Simulation summary

crystal; symmetry; system; functional; remark; result
cubic boron arsenide; F4̄3m; Ti atom occupying a B lattice site, net spin 0 μB at charge +1 and 1 μB at charge 0, in a metastable form at charge 0; DD-r2SCAN; "it has rearranged away from the named sites; other motions may carry the capture; such barriers missed their lab check, and real ones can be far lower"; Marcus barrier for electron capture in charge state +1 1.28 eV
β-silicon nitride; -; C–vacancy complex (C_Si–V_N), on the N site with 3 Si neighbours at a mean 1.74 Å, net spin 1 μB at charge -2 and 0 μB at charge -3, in a metastable form at charge -2; DD-r2SCAN; "it has rearranged away from the named sites; the same atoms are lower as another defect; such values missed their lab check"; "vertical photoluminescence energy for electron capture at charge -2 1.48 eV; vertical absorption energy for exciting an electron from the defect at charge -3 to the conduction band 3.97 eV; vertical photoluminescence energy for hole capture at charge -3 2.98 eV; vertical photoionization energy for hole emission from charge state -2 5.47 eV"
HfZrO4; Pc; Ga on Hf's site next to a vacancy of O, on the O site with 2 Hf + 1 Zr neighbours at a mean 2.11 Å, net spin 1 μB at charge 0 and 0 μB at charge -1; HSE06 + one-dimensional multiphonon theory; "one charge is never the lowest (negative U); one vibration describes it poorly; such values missed their lab check badly, and real capture can be far faster"; "direct non-radiative multiphonon capture cross-section for electrons at 300 K, defect initially in charge state 0 3.9e-17 cm²; direct non-radiative multiphonon capture cross-section for electrons at 150 K, defect initially in charge state 0 2.9e-17 cm²; direct non-radiative multiphonon capture cross-section for electrons at 450 K, defect initially in charge state 0 5.9e-17 cm²; electron capture coefficient Cn at 300 K by direct multiphonon capture, initial charge state 0 3.4e-10 cm³/s; activation energy of the electron capture cross-section near 300 K, charge state 0 0.02 eV"
substitutional Mo on Ti sites at the (131) twin boundary of C54-TiSi₂; -; substituting for Ti 0.4 Å from the boundary plane, one solute atom per 0.73 nm², with a the shortest axis and c the longest; r²SCAN; not checked against measurements; energy of the segregated solute minus that of the solute on a substitutional site in bulk TiSi₂ 0.07 eV
near-interface Si_C defect in Al₂O₃/4H-SiC(0001); -; 3.2 Å into the 4H-SiC from interface 2, the C face, (000-1), of 4H-SiC against Al2O3, at a site bonded to 4 Si, Fermi level at the VBM of 4H-SiC, against Si and graphite; r²SCAN; "one site in one model; not checked against measurements"; "E^f (q = +2) 3.63 eV; E^f (q = +1) 3.41 eV; E^f (q = 0) 3.55 eV; E^f (q = -1) 5.91 eV; E^f (q = -2) 7.46 eV"
decomposition of HCHO* to HCO* + H* over Ru(0001) in the presence of coadsorbed cyclopentadienyl (Cp) at 1.9 nm⁻²; -; 1.59 nm² cell; r2SCAN+rVV10//rev-vdW-DF2; "the same calculation in rev-vdW-DF2 missed its lab check on clean surfaces' barriers; a reactant or product has no intact minimum; the clean surface's cell may differ in width"; ETS(covered) − ETS(clean), both relative to the gas phase 0.02 eV
initially bare α-Al2O3(0001), after replacing 5.1 O per nm² by S; -; reaction O(surface) + 1/2 S2(g) → S(surface) + 1/2 O2(g), 1.37 nm² cell; HSE06//r2SCAN+rVV10; "not checked against measurements; a rebuilt layer, which a real surface needn't reach"; avg. reaction energy, zero to current coverage 2.21 eV
interstitial Zr in amorphous Si₃N₄; -; charge +4, mean over cells' lowest sites; r²SCAN; "a learned potential made the glass; the guest binds to a flaw of the glass in some cells"; "net atomic charge of Zr from Bader analysis 2.45 e; total magnetic moment 0.0 μB"